Computed values

Q: What does DFT (r2SCAN) give for a neutral O monovacancy (VO) in Pr3SmPd2Sn2O14 [C2/m, monoclinic] (remark: 4f moments left out)?
A: The vacancy-induced change in total magnetic moment is 0.00 Bohr magnetons.

Q: What does DFT (r2SCAN) give for TbAl2Si2 [P-3m1] (elements: metals)?
A: The formation energy E_f of the most favorable swap defect between two different elements is 1.46 eV.